PET-OMat-S (machine-learned potential) predicts that CdZnS2 (Cm) (+3.6% shear strain between [100] and [010]) has an elastic strain energy of 1.959 meV per atom and a shearing stress (τ) of 0.749 GPa.

PBEsol+U gives HfZrSiO6 (P3m1) a theoretical smallest direct gap of 2.341 eV.